Simulation summary

| Formula | Space group | System | Functional | Remark | Result | experiment |
|---|---|---|---|---|---|---|
| Ba2AgGa | R3m | - | r2SCAN+rVV10 | - | cell volume per atom 40.7 Å³/atom | - |
| CdZn₂SeTe₂ | Imm2 | - | GLLB-SC | - | calculated min. direct gap 1.626 eV | - |
| MgAgAlTe₃ | Cm | - | HSE03 | - | frequency of the lowest Γ-point optical mode (negative values denote imaginary frequencies) 36.14 cm-1 | - |
| Pb₃Nb₂O₈ | R3̄m | at the lattice parameters of Ba₃Nb₂O₈ | DD-RSH-CAM | - | calculated energy band gap 5.16 eV | unstrained Pb3Nb2O8 (phase not stated): band gap = 2.72 eV |
| SrPbSO₆ | P312 | - | HISS+SOC | - | bulk elastic modulus 115 GPa | - |
| Rb₂ZnBr₄ | I4/mmm | - | HSE | - | ρ 3.830 g cm⁻³; mean distance to the closest neighbouring atom 2.861 Å; a 5.369 Å; length of lattice vector c 16.72 Å; average distance from the Br site to the atoms in its nearest-neighbour shell 2.643 Å | - |
| CuS | P6₃mc | - | GGA-PBEsol | - | frequency of the lowest Γ-point optical mode (negative values denote imaginary frequencies) 24.44 cm-1 | - |
| Ga₃BP₄ | P4̄m2 | - | GFN1-xTB (tight binding) | - | cell volume per atom 19.8 Å³/atom | - |
| ScCuS₂ | P4̄2₁m | - | r²SCAN | doubtful | static dielectric constant ε_0 21.6 | - |
| NaBeAs | P4/nmm | - | PET-OMat-S+D3(BJ) (machine-learned potential) | - | elastic-constant Debye temperature T_D 401.8 K | - |
| RhPdCuAl | F4̄3m | under an applied pressure of 3 GPa | r²SCAN | - | cell volume per atom 13.0 Å³/atom | - |
| VZr₃Ti₂N₆ | P3̄m1 | at the lattice parameters of HfZr₃Ti₂N₆ | r²SCAN | - | electronic DOS in a window of about ±0.4 eV centered on the Fermi energy 0.510 states/eV per atom | - |